cyclo-C(CH₃)(NCH₃)N(CH₃)Si adsorbed on Ru(101̄1) | r2SCAN+rVV10//rev-vdW-DF2 (remark: the same calculation in rev-vdW-DF2 missed its lab check; a pose with a barely broken bond is lower; some starts fell apart, so it may be short-lived) | formation energy relative to CH₄(g), NH₃(g), SiH₄(g) and H₂(g): 1.00 eV
CH3CCH2 adsorbed on Al-terminated θ-CuAl2(001) | RPBE//rev-vdW-DF2 (remark: the same calculation in rev-vdW-DF2 missed its lab check) | formation energy relative to CH₄(g) and H₂(g): 2.84 eV
interstitial F in amorphous In-Ga-Zn oxide (In:Ga:Zn = 2:2:1), at a site where it rests at charge -1 as a fluoride ion, with F bonded to Zn at 1.99 Å, In at 2.20 Å, In at 2.41 Å, Fermi level at the conduction band minimum, against ½F2 | HISS (remark: a learned potential made the glass; not checked against measurements; one site in one model) | ΔE_f (charge -1): -3.55 eV
an interstitial O2 molecule in amorphous In-Ga-Zn oxide (In:Ga:Zn = 2:1:2), at a site beside a void where it rests at charge 0 as a triplet O2 molecule, with O bonded to no metal, and O bonded to Zn at 2.44 Å, Fermi level at the conduction band minimum, against O2 gas | r²SCAN (remark: a learned potential made the glass; not checked against measurements, and a related check on crystals missed; without dispersion; one site in one model; in a larger cell the conduction band may take its electrons; includes a lasting rearrangement of the glass) | ΔE_f (charge -2): 0.19 eV
CH₃CC(ads) on PtSi(011) (b < a < c setting) with outermost Si layer | r2SCAN+rVV10//rev-vdW-DF2 (remark: the same calculation in rev-vdW-DF2 missed its lab check) | formation energy relative to CH₄(g) and H₂(g): 4.02 eV
interstitial F in amorphous In-Ga oxide (In:Ga = 1:5), at a site where it rests at charge -1 as a fluoride ion, with F bonded to Ga at 1.98 Å, In at 2.23 Å, Fermi level at the conduction band minimum, against ½F2 | HSE (remark: a learned potential made the glass; not checked against measurements; one site in one model) | ΔE_f (charge -1): -3.04 eV
CH₃O adsorbed on the N termination of epsilon-TaN(101̄1) | RPBE//rev-vdW-DF2 (remark: the same calculation in rev-vdW-DF2 missed its lab check) | formation energy relative to CH₄(g), H₂O(g) and H₂(g): -0.30 eV
SiHN(CH₃)₂* on Mo(111) | r2SCAN+rVV10//rev-vdW-DF2 (remark: the same calculation in rev-vdW-DF2 missed its lab check) | formation energy relative to CH₄(g), NH₃(g), SiH₄(g) and H₂(g): -1.37 eV